First-principles data

association complex formed by ScH2Cl and SiH4 in the gas phase before they exchange ligands to yield ScH3 and SiH3Cl, spin multiplicity 1 / ωB97X-D3(BJ) / H-Si Mayer bond order (additional bond between the two reactants) 0.14 / total Hirshfeld charge on the first reactant's atoms -0.17 e